Simulation summary

3-monolayer-thick MoS2 film stacked AbA/BcB/AbA, anion positions in capital letters, lowest atomic plane first by rev-vdW-DF2 (remark: not checked against measurements) => lattice constant (fixed at the lone layer's) 3.163 Å, interlayer binding energy (per interface) 22.62 meV/Å², electrostatic potential step (vacuum above minus below) 0.0 mV, out-of-plane 2D polarization (positive upward) 0.000 pC/m
a parallel bilayer of SnSe2 sliding from AbC AbC to AbC BcA stacking, sites lettered from the bottom, anions in capitals by LDA (remark: not checked against measurements) => lattice constant (fixed at the lone layer's) 3.771 Å, sliding barrier (out of AbC AbC stacking) 53.97 meV per unit cell, sliding barrier per area (out of AbC AbC stacking) 4.382 meV/Å², sliding barrier (out of AbC BcA stacking) 3.62 meV per unit cell, peak interlayer shear stress (out of AbC AbC stacking) 734 MPa
5-layer stack of WSe2 in AbA BcB CbC AcA CaC stacking, anion positions in capital letters, lowest atomic plane first by r2SCAN+rVV10 => lattice constant (fixed at the lone layer's) 3.303 Å
4-layer stack of InSe in AbbA BccB CbbC BccB stacking, anion positions in capital letters, lowest atomic plane first by optB86b-vdW (remark: not checked against measurements) => lattice constant (fixed at the lone layer's) 4.022 Å, interlayer binding energy (per interface) 18.61 meV/Å², electrostatic potential step (vacuum above minus below) -9.1 mV, out-of-plane 2D polarization (positive upward) -0.081 pC/m
180°-twisted (antiparallel) PtSe2 bilayer whose stacking slides from AbC AcB to AbC BaC, at 2 GPa vertical pressure, sites listed from the bottom up, capitals for anions by LDA (remark: not checked against measurements) => lattice constant (fixed at the lone layer's) 3.679 Å, change in the electrostatic potential step (vacuum above minus below) -255.1 mV, switchable 2D polarization (half the magnitude of the change in the vertical dipole per area) 1.129 pC/m, sliding barrier 56.39 meV per unit cell, sliding barrier per area 4.812 meV/Å², peak interlayer shear stress 1134 MPa
monolayer of PtS2 sliding over an identically oriented HfS2 monolayer from the AbC AbC to the AbC BcA arrangement, bottom-up stacking notation, uppercase anions, strained into a commensurate 1×1 cell by LDA (remark: not checked against measurements) => lattice constant 3.540 Å, change in the electrostatic potential step (vacuum above minus below) 129.2 mV, switchable 2D polarization (half the magnitude of the change in the vertical dipole per area) 0.572 pC/m, sliding barrier (out of AbC AbC stacking) 46.78 meV per unit cell, sliding barrier per area (out of AbC AbC stacking) 4.311 meV/Å², sliding barrier (out of AbC BcA stacking) 4.04 meV per unit cell
3-layer stack of WSi2N4 in AbBcBbA BcCaCcB CbBaBbC stacking, anion positions in capital letters, lowest atomic plane first by rev-vdW-DF2 (remark: not checked against measurements) => lattice constant (fixed at the lone layer's) 2.909 Å, interlayer binding energy (per interface) 24.84 meV/Å², electrostatic potential step (vacuum above minus below) 139.6 mV, out-of-plane 2D polarization (positive upward) 1.236 pC/m
R-stacked bilayer WS2 sliding from the AbA BcB to the AbA CaC configuration, biaxial strain of -4%, stacking sequence read from the bottom up, capital letters denote anions by rev-vdW-DF2 (remark: not checked against measurements) => lattice constant (fixed at the lone layer's with this strain) 3.043 Å, change in the electrostatic potential step (vacuum above minus below) 92.9 mV, switchable 2D polarization (half the magnitude of the change in the vertical dipole per area) 0.411 pC/m, 2D elastic constant C11 of one layer 203.2 N/m, 2D elastic constant C12 of one layer 40.4 N/m
two-layer stack of SnS2 over GaSe in parallel orientation with interlayer slip from AbbA BcA to AbbA CaB, bottom-up stacking notation, uppercase anions, strained into a commensurate 1×1 cell by optB86b-vdW (remark: not checked against measurements) => lattice constant 3.721 Å, change in the electrostatic potential step (vacuum above minus below) 87.0 mV, switchable 2D polarization (half the magnitude of the change in the vertical dipole per area) 0.385 pC/m
4-layer stack of GaSe in AbbA BccB AbbA BccB stacking, anion positions in capital letters, lowest atomic plane first by optB86b-vdW (remark: not checked against measurements) => lattice constant (fixed at the lone layer's) 3.773 Å, interlayer binding energy (per interface) 18.73 meV/Å², electrostatic potential step (vacuum above minus below) -23.6 mV, out-of-plane 2D polarization (positive upward) -0.209 pC/m
monolayer of In2Se3 based on the α-In2Se3 structure, -2% equibiaxial strain, relaxation seeded with a polar structure, top/bottom metal coordination 6/4 by r2SCAN+rVV10 (remark: not checked against measurements; another form is lower than the polar one) => lattice constant 3.950 Å, thickness between its outer atomic planes 6.85 Å, height of the middle anion above the metals' mean 0.398 Å, out-of-plane 2D polarization (positive upward) -12.31 pC/m, electrostatic potential step (vacuum above minus below) -1.391 V, mean in-plane 2D stress (positive if tensile) -2.27 N/m
3L-MoSe2 in the AbA/BcB/CaC configuration, anion positions in capital letters, lowest atomic plane first by LDA (remark: not checked against measurements) => lattice constant (fixed at the lone layer's) 3.244 Å, electrostatic potential step (vacuum above minus below) -138.9 mV, out-of-plane 2D polarization (positive upward) -1.230 pC/m
a stack of α-In2Se3-type Ga2Se3 (fourfold side down), α-In2Se3-type Ga2Se3 (fourfold side up) and α-In2Se3-type Ga2Se3 (fourfold side up) (bottom to top) in AbBcA BaCcB CbAaC stacking, sites lettered from the bottom, anions in capitals by LDA (remark: not checked against measurements) => lattice constant (fixed at the lone layer's) 3.736 Å
5-layer stack of BN in Ab Bc Ca Ab Bc stacking, anion positions in capital letters, lowest atomic plane first by optB86b-vdW (remark: not checked against measurements) => lattice constant (fixed at the lone layer's) 2.510 Å, interlayer binding energy (per interface) 25.52 meV/Å², electrostatic potential step (vacuum above minus below) 576.9 mV, out-of-plane 2D polarization (positive upward) 5.108 pC/m
3-layer stack of H-MoTe2 in AbA BcB AbA stacking, anion positions in capital letters, lowest atomic plane first by LDA (remark: not checked against measurements) => lattice constant (fixed at the lone layer's) 3.465 Å, electrostatic potential step (vacuum above minus below) 0.0 mV, out-of-plane 2D polarization (positive upward) 0.000 pC/m
stack of α-In2Se3-type In2S3 (fourfold side up), α-In2Se3-type In2S3 (fourfold side up) and α-In2Se3-type In2S3 (fourfold side down) (bottom to top) in AcBbA BaCcB CaAbC stacking, anion positions in capital letters, lowest atomic plane first by r2SCAN+rVV10 (remark: not checked against measurements) => lattice constant (fixed at the lone layer's) 3.868 Å, magnitude of the electrostatic potential step across a lone α-In2Se3-type In2S3 layer on this lattice 1.64 V
parallel bilayer of MoSe2 on WSe2 sliding from AbA BcB to AbA CaC stacking, bottom-up stacking notation, uppercase anions, strained into a commensurate 1×1 cell by LDA (remark: not checked against measurements) => lattice constant 3.248 Å, change in the electrostatic potential step (vacuum above minus below) 136.3 mV, switchable 2D polarization (half the magnitude of the change in the vertical dipole per area) 0.603 pC/m, sliding barrier (out of AbA BcB stacking) 20.34 meV per unit cell, sliding barrier per area (out of AbA BcB stacking) 2.226 meV/Å², sliding barrier (out of AbA CaC stacking) 18.60 meV per unit cell
a parallel bilayer of Bi2Se3 on InSe sliding from AbbA BcAbC to AbbA CaBcA stacking, sites lettered from the bottom, anions in capitals, strained to a common lattice by LDA (remark: not checked against measurements) => lattice constant 4.020 Å, change in the electrostatic potential step (vacuum above minus below) 31.2 mV, switchable 2D polarization (half the magnitude of the change in the vertical dipole per area) 0.138 pC/m, sliding barrier (out of AbbA CaBcA stacking) 27.82 meV per unit cell, sliding barrier per area (out of AbbA CaBcA stacking) 1.988 meV/Å², sliding barrier (out of AbbA BcAbC stacking) 23.86 meV per unit cell
one-layer-thick CuInP2S6 sheet with a CuInP2S6-type crystal structure, under -4% biaxial strain, relaxed from a polar initial structure, polarization up by r2SCAN+rVV10 (remark: not checked against measurements) => lattice constant 5.843 Å, thickness between its outer atomic planes 3.43 Å, out-of-plane 2D polarization (positive upward) 4.170 pC/m, electrostatic potential step (vacuum above minus below) 0.471 V, mean in-plane 2D stress (positive if tensile) -5.13 N/m
180°-twisted (antiparallel) HfS2 bilayer whose stacking slides from AbC AcB to AbC BaC, biaxial strain of -4%, stacking sequence read from the bottom up, capital letters denote anions by rev-vdW-DF2 (remark: not checked against measurements) => lattice constant (fixed at the lone layer's with this strain) 3.472 Å, change in the electrostatic potential step (vacuum above minus below) -168.8 mV, switchable 2D polarization (half the magnitude of the change in the vertical dipole per area) 0.747 pC/m, 2D elastic constant C11 of one layer 105.7 N/m, 2D elastic constant C12 of one layer 25.3 N/m
bilayer of MoSSe (S-Mo-Se from the bottom) on MoSe2 sliding from AbA BaB to AbA CbC stacking, bottom-up stacking notation, uppercase anions, strained into a commensurate 1×1 cell by rev-vdW-DF2 (remark: not checked against measurements) => lattice constant 3.259 Å, change in the electrostatic potential step (vacuum above minus below) -21.4 mV, switchable 2D polarization (half the magnitude of the change in the vertical dipole per area) 0.095 pC/m
an antiparallel bilayer of ZrSe2 sliding from AbC AcB to AbC BaC stacking, at +2% biaxial strain, sites lettered from the bottom, anions in capitals by LDA (remark: not checked against measurements) => lattice constant (fixed at the lone layer's with this strain) 3.783 Å, change in the electrostatic potential step (vacuum above minus below) -190.0 mV, switchable 2D polarization (half the magnitude of the change in the vertical dipole per area) 0.841 pC/m, sliding barrier 12.37 meV per unit cell, sliding barrier per area 0.998 meV/Å², peak interlayer shear stress 232 MPa
a bilayer of MoSSe (S-Mo-Se from the bottom) sliding from AbA BcB to AbA CaC stacking, sites lettered from the bottom, anions in capitals by rev-vdW-DF2 (remark: not checked against measurements) => lattice constant (fixed at the lone layer's) 3.228 Å, change in the electrostatic potential step (vacuum above minus below) 122.2 mV, switchable 2D polarization (half the magnitude of the change in the vertical dipole per area) 0.541 pC/m